amorphous HfO₂ with 6.7 OH groups/nm², N atom (bonded to 2 H and C, and to Hf of the surface; donating an H bond to O) of intact adsorbed aniline, coverage 0.84 × 10¹⁴ cm⁻² | r2SCAN ΔSCF on r2SCAN+rVV10 geometries (remark: its lab check passed, but had no case like this; one small patch, and a learned potential made the glass) | N 1s XPS binding energy referred to the vacuum level of the surface before adsorption and calibrated to a single measured peak 404.33 eV
a free-standing (101) film of 6 cation layers cut from rutile (P42/mnm) TiO2, 2×1 cell, with 1 H2O taken up on each face per 50 Å² cell | PBEsol on r2SCAN+rVV10 geometries (remark: not checked against measurements; sensitive to the arrangement of H) | vacuum-level difference ΔE_vac between the two sides (absolute value) 0.00 eV
amorphous ternary oxide containing gallium and zinc in a mole ratio of 1 to 2, Ga atom (with a share of the trapped electrons; neighbours O at 1.88, 1.89 and 1.96 Å; nearest metal Zn at 2.46 Å; 2.29 Å from the defect) at interstitial H (charge -1; as a hydroxyl; nearest metals Ga at 2.3 Å, Zn at 2.3 Å, Zn at 2.4 Å, Zn at 2.6 Å and Zn at 2.7 Å) | LAK ΔSCF on r2SCAN geometries (remark: not checked against measurements; a learned potential made the glass; metals trap two of the electrons, and in HSE06 such forms are almost never as stable as charge +1; includes a lasting rearrangement of the glass; without the cell's charged background, about 0.2 eV higher per unit of positive charge) | Ga 2p chemical shift in binding energy, referenced to the average of all Ga sites in the defect-free film -0.63 eV
Ru(0001) surface with a monolayer of hydrogen adsorbed at fcc hollow sites, N atom (in C8H25MoN4; bonded to 2 C and Mo; N-C 1.45 Å, N-Mo 1.97 Å; one of 2 alike) of reacted Mo(NMe2)4 (turned into C8H25MoN4 (with H from the slab, on Ru)), coverage 0.99 × 10¹⁴ cm⁻² | PBEsol ΔSCF on r2SCAN+rVV10 geometries (remark: not checked against measurements; other products may be lower) | core-level N 1s binding-energy shift (relative to N bonded to 2 C and Mo in gaseous Mo(NMe2)4, after adding the adsorbate-free surface's work function) 0.21 eV
an extra Ru atom in amorphous In2O3, charge 0, mean over cells' lowest sites | HSE06 on r2SCAN geometries (remark: not checked against measurements; a learned potential made the glass; charge or spin leaves the guest in some cells; an electronic state is unsure) | insertion energy relative to an isolated Ru atom -4.57 eV
polar Pca2₁ phase of ZrO₂ with 3.12 cat.% La and F on 1.56% of anion sites, no applied stress, one quasirandom Zr₃₁LaO₆₃F supercell, lowest-energy route found for polarity inversion of 32 f.u., path unconstrained | r²SCAN (remark: not checked against measurements; its saddle is one of uniform reversal) | ferroelectric switching barrier 36.5 meV per formula unit
gas-phase reaction SbMe3 + HF → SbMe2F + CH4 | ωB97M-V//PBE0-D3(BJ) (remark: not checked against measurements) | reaction enthalpy at 298 K -85.0 kJ/mol | Gibbs energy change on reaction at 298 K and 1 bar -87 kJ/mol | Gibbs energy change on reaction at 500 K and 1 bar -88 kJ/mol | Gibbs energy change on reaction at 700 K and 1 bar -88 kJ/mol
Mg_i in amorphous TiO₂, q = +2, cell-to-cell mean | r2SCAN+rVV10 on r2SCAN geometries (remark: not checked against measurements; a learned potential made the glass) | energy barrier to migrate 10 Å from the most stable site 2.36 eV
an O vacancy in amorphous In-Ga-Zn oxide (In:Ga:Zn = 3:1:2), 25 sampled sites that can trap electrons, Fermi level at the conduction band minimum | HSE (remark: a learned potential made the glass; not checked against measurements) | fraction of sites for which q = +2 is the stable charge state 92 % | fraction of sites for which q = 0 is the stable charge state 8 %
AlMe3 adsorbed on bare InP(110), coverage 0.68 per nm², intact | r2SCAN+rVV10 (remark: this method missed its lab check) | adsorption energy with respect to half a free trimethylaluminum dimer -0.89 eV
aqueous conversion of [Cu(C2H4NO2)2(H2O)] (square pyramidal, doublet, ligand bound by 2 amine N and 2 carboxyl O) to [Cu(C2H4NO2)2] (square planar, doublet, ligand bound by 2 amine N and 2 carboxyl O), balanced by liquid water; ligand, in any protonation state: glycinate | LC-ωPBE-D3(BJ)/SMD//B3LYP-D4 with no outer waters (remark: not checked against measurements) | standard Gibbs energy change (ΔG°, 25 °C) -2.4 kJ/mol
amorphous SiO₂ with 4.1 OH groups/nm², O atom (in a molecule with no bond to the surface; bonded to H and C; accepting an H bond from O, donating an H bond to O) of intact adsorbed MeOH, coverage 0.69 × 10¹⁴ cm⁻² | HSE06 ΔSCF on r2SCAN+rVV10 geometries (remark: its lab check passed, but had no case like this; one small patch, and a learned potential made the glass; the surface is metastable, as it has a lower form) | O 1s XPS binding energy referred to the vacuum level of the surface before adsorption and calibrated to a single measured peak 538.76 eV | O 1s core-level shift with respect to the substrate line 0.59 eV
W (110), bare, reaction [C5H7O2]* + AlMe2(OiPr) → Me* + [C5H7O2]AlMe(OiPr)* (AlMe2(OiPr) = isopropoxodimethylaluminium) at a full inhibitor layer of acetylacetone (enol) (bound by Hacac → C5H7O2* + ½ H2; 2.7 per nm²), 1.48 nm² supercell, gas pressure 10 Pa | transition-state theory on optB88-vdW//r2SCAN+rVV10 (remark: not checked against measurements; from a constrained structure, not a true saddle; the product can fall back, so it assumes a further step that takes 1 s; with estimated vibrations) | log10(r_net / s⁻¹) per site at 150 °C, competing reactions neglected -10.5 | log10(r_net / s⁻¹) per site at 250 °C, competing reactions neglected -11.5 | log10(r_net / s⁻¹) per site at 350 °C, competing reactions neglected -12.2
corundum (Al₂O₃), nickel substituting for aluminum, q = +1, defect density 1×10²⁰ cm⁻³, without phonon-carrier scattering | PBEsol (partly with r2SCAN force constants) + T-matrix and Boltzmann transport (remark: the same calculation in r2SCAN missed its lab check on dopants that give free carriers; the defect's scattering is probably a little low) | avg. phonon-defect relaxation rate 1/τ_def (f = 2 THz) 0.25 ns⁻¹ | avg. phonon-defect relaxation rate 1/τ_def (f = 3 THz) 1.4 ns⁻¹ | avg. phonon-defect relaxation rate 1/τ_def (f = 4 THz) 5.4 ns⁻¹ | avg. phonon-defect relaxation rate 1/τ_def (f = 6 THz) 45 ns⁻¹ | avg. phonon-defect relaxation rate 1/τ_def (f = 8 THz) 60 ns⁻¹ | avg. phonon-defect relaxation rate 1/τ_def (f = 12 THz) 72 ns⁻¹
neutral Te atom interacting with a neutral Ta atom in vacuum, lowest state found, impact parameter b = 0, vs. E_cm | scalar-relativistic r2SCAN (remark: not checked against measurements; lacks spin-orbit coupling, which matters here) | turning-point distance for a collision energy of 1 eV 1.957 angstrom | turning-point distance for a collision energy of 3 eV 1.895 angstrom | turning-point distance for a collision energy of 10 eV 1.753 angstrom | turning-point distance for a collision energy of 30 eV 1.543 angstrom | turning-point distance for a collision energy of 100 eV 1.257 angstrom
adsorbed CCHCHCCCO on Rh(211) | rev-vdW-DF2 (remark: this method missed its lab check) | formation energy taking CH₄(g), H₂O(g) and H₂(g) as reference states 6.66 eV
a free-standing (111) film of 2 cation layers cut from cubic (Fm-3m) ZrO2, bare, held to its symmetry | one-shot HSE06 on r2SCAN+rVV10 orbitals and geometries (remark: this method missed its lab check; keeps its phase only while its symmetry is held; the k-mesh can miss a band edge) | bulk-referenced ionization potential (average of the two surfaces) 7.72 eV
the reaction Al(CH3)3(g) + RuO4(g) → RuAl(s) + 3/2 C2H6(g) + 2 O2(g) | optB88-vdW//rev-vdW-DF2 (remark: this method missed its lab check, putting depositions too far uphill) | ΔE_el for the reaction 1.40 eV | Gibbs reaction energy at 200 °C, all gases at 1 bar each 0.80 eV | Gibbs reaction energy at 300 °C, all gases at 1 bar each 0.65 eV | Gibbs reaction energy at 400 °C, all gases at 1 bar each 0.52 eV
bare W(110) versus amorphous Si3N4 with 4.3 NH2 and 4.3 NH per nm², initial uptake of Mo(CO)6 after the inhibitor trichloro(propyl)silane (100 Pa; a full layer wherever it stays), precursor at 10 Pa | transition-state theory on optB88-vdW//r2SCAN+rVV10 (no better than guessing on published processes) (remark: r2SCAN+rVV10 missed its lab check on sticking probabilities; first steps on ideal surfaces, not a film's selectivity; one patch of a glass that a learned potential made; the slab has a lower form; this approach missed its lab check on selectivity; uptake on Si3N4 may be too low; uptake on W(110) is rough) | log10 of the ratio of the uptake rate on W(110) to that on Si₃N₄ at 150 °C 24.7 | log10 of the ratio of the uptake rate on W(110) to that on Si₃N₄ at 250 °C 20.8
surface reaction MoO₂Br₂(ads) + Si(ads) → MoO₂Br(ads) + SiBr(ads) on Mo(110) bearing 10.7 preadsorbed Si per nm², simulation cell of 1.12 nm² in the surface plane | harmonic transition-state theory on r2SCAN+rVV10//rev-vdW-DF2 (remark: the same calculation in rev-vdW-DF2 missed its lab check on clean surfaces' barriers; an adsorbed state may be short-lived; the surface itself rearranges; only an estimate, as no saddle converged; may be too fast, as any rise to the separated fragments isn't counted) | log10(k_f/s⁻¹) at 200 °C, per site at unit coverages 6.9 | log10(k_f/s⁻¹) at 300 °C, per site at unit coverages 7.7 | log10(k_f/s⁻¹) at 400 °C, per site at unit coverages 8.3
polar orthorhombic (Pca21) ZrO2 with Lu on 6.25% of the cation sites and compensating vacancies on 1.56% of the O sites, (001) film at -2% biaxial strain, one quasi-random Zr30Lu2O63 cell | r2SCAN+rVV10 | density 6.393 g/cm³ | effective frequency of the polar lattice vibrations 316 cm-1
the reaction CH3CH2C* → CH3CHC* + H* on Al-terminated γ-TiAl(110) | optB88-vdW//rev-vdW-DF2 (remark: the same calculation in rev-vdW-DF2 missed its lab check) | intrinsic activation energy of the surface step, from the adsorbed reactant 0.98 eV
indium gallium zinc oxide InGaZnO₄ in P2/m, No. 10, complex of a gallium vacancy and a hydrogen interstitial, ordered-cation model, N↑ − N↓ equivalent to 1 μB at q = -1 and 0 μB at q = -2 | HSE (remark: one charge is never the lowest (negative U)) | charge-state transition level (-1/-2) referenced to the VBM 1.29 eV | charge-state transition level (-1/-2) under the CBM 1.73 eV
Cu substituting for Si at the Σ11 (113)[1-10] symmetric tilt grain boundary in fluorite NiSi2, substituting for Si 3.1 Å from the boundary plane, one solute atom per 0.72 nm² | r²SCAN (remark: not checked against measurements) | impurity segregation energy with respect to a substitutional lattice site in bulk NiSi₂ (negative if bound) 1.13 eV